Calculations on initially unpassivated gold (100) surface with bromine adsorbed to an areal density of 17.8 atoms/nm² (surface unit cell of 1.34 nm²) with r2SCAN+rVV10 (remark: a rebuilt layer, which a real surface needn't reach) yield a mean Bader charge (added Br bonded to 2 Au, with at least one of those over 0.6 Å above it) of -0.24 e and a mean Br-Au bond length (added Br bonded to 2 Au, with at least one of those over 0.6 Å above it) of 2.563 Å.
With r2SCAN+rVV10, we obtain for hydroxylated β-Ga2O3(010), with 5.8 terminal OH and 5.8 bridging OH per nm², after adsorbing 4.4 HCl per nm² (1.37 nm² cell) a mean Bader charge (added H bonded to 1 O) of 0.64 e and a mean H-O bond length (added H bonded to 1 O) of 0.993 Å.
With r2SCAN+rVV10, we obtain for HF/AlN(10-10) (3.2 molecules nm⁻² adsorbed on the clean surface) (surface unit cell of 0.93 nm²) a mean Bader charge (added H bonded to 1 N) of 0.40 e and a mean H-N bond length (added H bonded to 1 N) of 1.024 Å.
With r2SCAN+rVV10, we obtain for initially unpassivated ruthenium (0001) surface with oxygen adsorbed to an areal density of 15.9 atoms/nm² (surface unit cell of 0.76 nm²) a mean Bader charge (added O bonded to 3 Ru, in an hcp hollow) of -0.77 e and a mean O-Ru bond length (added O bonded to 3 Ru, in an hcp hollow) of 1.963 Å.
Calculations on Si(111):Cl with one Cl on every top-layer Si atom, plus 3.5 adsorbed Cl per nm² (surface unit cell of 1.15 nm²) with r2SCAN+rVV10 (remark: a rebuilt layer, which a real surface needn't reach) yield a mean Bader charge (added Cl bonded to 1 Si) of -0.77 e and a mean Cl-Si bond length (added Cl bonded to 1 Si) of 2.067 Å.
With r2SCAN+rVV10, we obtain for initially unpassivated copper (111) surface with nitrogen adsorbed to an areal density of 9.1 atoms/nm² (surface unit cell of 0.66 nm²) (remark: a rebuilt layer, which a real surface needn't reach) a mean Bader charge (added N bonded to 5 Cu, with at least one of those over 0.6 Å above it) of -1.27 e and a mean N-Cu bond length (added N bonded to 5 Cu, with at least one of those over 0.6 Å above it) of 1.906 Å.
Calculations on hydroxylated anatase TiO2(001), with 4.7 terminal OH per nm², after adsorbing 6.2 HCl per nm² (1.28 nm² cell) with r2SCAN+rVV10 yield a mean Bader charge (added Cl bonded to 1 Ti) of -0.67 e and a mean Cl-Ti bond length (added Cl bonded to 1 Ti) of 2.493 Å.
Calculations on Si0.5Ge0.5(100)-(2×1), with one H on each dimer atom, after replacing 3.3 H per nm² by Cl (surface unit cell of 1.23 nm²) with r2SCAN+rVV10 (remark: one random arrangement of the alloy) yield a mean Bader charge (added Cl bonded to 1 Si) of -0.78 e and a mean Cl-Si bond length (added Cl bonded to 1 Si) of 2.075 Å.
With r2SCAN+rVV10, we obtain for the (-111) surface of monoclinic HfO2, bare at first, then loaded with 5.3 HBr per nm² (surface unit cell of 1.31 nm²) (remark: a rebuilt layer, which a real surface needn't reach) a mean Bader charge (added H bonded to 1 O) of 0.62 e and a mean H-O bond length (added H bonded to 1 O) of 0.980 Å.
With r2SCAN+rVV10, we obtain for alpha-Al2O3 (0001) bearing 15.3 bridging OH per nm², with 10.2 OH per nm² replaced by F (surface unit cell of 1.37 nm²) a mean Bader charge (added F bonded to 2 Al) of -0.90 e and a mean F-Al bond length (added F bonded to 2 Al) of 1.823 Å.
Calculations on Br/Ge(100), coverage 7.8 Br nm⁻², adsorbed on the clean p(2×2) buckled-dimer reconstruction (surface unit cell of 1.28 nm²) with r2SCAN+rVV10 (remark: a rebuilt layer, which a real surface needn't reach) yield a mean Bader charge (added Br bonded to 1 Ge) of -0.43 e and a mean Br-Ge bond length (added Br bonded to 1 Ge) of 2.318 Å.
Calculations on hydroxylated rutile SnO2(110), with 4.7 terminal OH and 4.7 bridging OH per nm², after adsorbing 3.1 HCl per nm² (surface unit cell of 1.29 nm²) with r2SCAN+rVV10 (remark: sensitive to the slab's thickness) yield a mean Bader charge (added H bonded to 1 O) of 0.63 e and a mean H-O bond length (added H bonded to 1 O) of 0.982 Å.
Calculations on GaN(0001) (0.75 ML OH and 0.25 ML H2O filling the Ga top sites) + 1.0 HCl adsorbed per nm² (surface unit cell of 1.05 nm²) with r2SCAN+rVV10 (remark: the polar slab has an unscreened field; the starting surface has a lower form) yield a mean Bader charge (added Cl bonded to 1 Ga) of -0.64 e and a mean Cl-Ga bond length (added Cl bonded to 1 Ga) of 2.207 Å.
With r2SCAN+rVV10, we obtain for initially unpassivated aluminum (100) surface with fluorine adsorbed to an areal density of 18.9 atoms/nm² (surface unit cell of 1.27 nm²) (remark: a rebuilt layer, which a real surface needn't reach) a mean Bader charge (added F bonded to 2 Al, with at least one of those over 0.6 Å above it) of -0.92 e and a mean F-Al bond length (added F bonded to 2 Al, with at least one of those over 0.6 Å above it) of 1.826 Å.
Calculations on an originally bare m-ZrO2(-111) slab with 6.8 S atoms/nm² substituted on O sites (surface unit cell of 1.33 nm²) with r2SCAN+rVV10 yield a mean Bader charge (added S bonded to 3 Zr) of -1.11 e and a mean S-Zr bond length (added S bonded to 3 Zr) of 2.582 Å.
With r2SCAN+rVV10, we obtain for fluorinated bixbyite In2O3(111), with 3.4 bridging F per nm², after replacing 2.3 O per nm² by 2 F each (surface unit cell of 1.78 nm²) (remark: a rebuilt layer, which a real surface needn't reach) a mean Bader charge (added F bonded to 2 In) of -0.76 e and a mean F-In bond length (added F bonded to 2 In) of 2.182 Å.
With r2SCAN+rVV10, we obtain for the surface obtained from bare a-InGaZnO4 by exchanging 0.9 O per nm² for 2 Br apiece (surface unit cell of 1.16 nm²) (remark: one patch of a glass that a learned potential made) a mean Bader charge (added Br bonded to 3 Zn) of -0.54 e and a mean Br-Zn bond length (added Br bonded to 3 Zn) of 2.559 Å.
With r2SCAN+rVV10, we obtain for HBr/MgO(100) (0.7 molecules nm⁻² adsorbed on the clean surface) (surface unit cell of 1.41 nm²) a mean Bader charge (added H bonded to 1 O) of 0.56 e and a mean H-O bond length (added H bonded to 1 O) of 1.006 Å.
With r2SCAN+rVV10, we obtain for initially bare Mo(100), after adsorbing 15.2 N per nm² (0.79 nm² cell) (remark: a rebuilt layer, which a real surface needn't reach; r2SCAN+rVV10's magnetism here may be an artefact) a mean Bader charge (added N bonded to 3 Mo) of -1.33 e and a mean N-Mo bond length (added N bonded to 3 Mo) of 2.032 Å.
Calculations on hydroxylated h-La2O3(0001) (rearranged, surface OH) after OH → Cl substitution at 7.5 nm⁻² (surface unit cell of 1.20 nm²) with r2SCAN+rVV10 (remark: a rebuilt layer, which a real surface needn't reach) yield a mean Bader charge (added Cl bonded to 3 La) of -0.73 e and a mean Cl-La bond length (added Cl bonded to 3 La) of 2.936 Å.
With r2SCAN+rVV10, we obtain for hydroxylated bixbyite Y2O3(111) (3.1 bridging OH/nm²) after adsorption of 0.5 HF/nm² (surface unit cell of 1.94 nm²) a mean Bader charge (added F bonded to 3 Y) of -0.86 e and a mean F-Y bond length (added F bonded to 3 Y) of 2.480 Å.
With r2SCAN+rVV10, we obtain for initially bare α-quartz SiO2(0001), closed by siloxane bridges, after adsorbing 0.7 HF per nm² (1.44 nm² cell) (remark: a rebuilt layer, which a real surface needn't reach) a mean Bader charge (added F bonded to 1 Si) of -0.86 e and a mean F-Si bond length (added F bonded to 1 Si) of 1.565 Å.
Calculations on a reorganized amorphous Si3N4 surface with NH2 and NH terminations after displacement of 3.4 NH2 nm⁻² by F (surface unit cell of 1.16 nm²) with r2SCAN+rVV10 (remark: one patch of a glass that a learned potential made) yield a mean Bader charge (added F bonded to 1 Si) of -0.87 e and a mean F-Si bond length (added F bonded to 1 Si) of 1.588 Å.
With r2SCAN+rVV10, we obtain for a MoS2 nanosheet one layer thick, carrying 5.7 H adatoms per square nanometre (surface unit cell of 1.40 nm²) (remark: this coverage is unstable against its neighbours, or a lower structure was missed) a mean Bader charge (added H bonded to 3 Mo) of -0.32 e and a mean H-Mo bond length (added H bonded to 3 Mo) of 1.888 Å.
Calculations on wurtzite ZnO(0001), hydroxylated (5.6 bridging OH nm⁻²), after HF uptake of 1.8 nm⁻² (surface unit cell of 1.08 nm²) with r2SCAN+rVV10 (remark: a rebuilt layer, which a real surface needn't reach; the polar slab has an unscreened field) yield a mean Bader charge (added H bonded to 1 O) of 0.64 e and a mean H-O bond length (added H bonded to 1 O) of 0.988 Å.
With r2SCAN+rVV10, we obtain for TiN(100) from a bare start, with 2.8 N per nm² substituted, each by 3 Cl (surface unit cell of 0.71 nm²) (remark: a rebuilt layer, which a real surface needn't reach) a mean Bader charge (added Cl bonded to 2 Ti) of -0.67 e and a mean Cl-Ti bond length (added Cl bonded to 2 Ti) of 2.450 Å.